According to Stillinger-Weber (force field), triclinic Cd2Zn2HgSTe4 [P1] (P1 order with 56% unlike pairs) has a volume of 29.5 Å3/atom.
At the PBEsol level, cubic Ba2LiO6Br [Fm-3m] shows a volume of 12.8 Å3/atom.
At the LDA level, tetragonal calcium lanthanum selenide (CaLaSe2) [P4/mmm] (+0.75% biaxial strain in the (001) plane) shows a volume of 26.3 Å3/atom.
According to r2SCAN, orthorhombic Ti3Rh intermetallic [Cmcm] has a volume of 15.6 Å3/atom.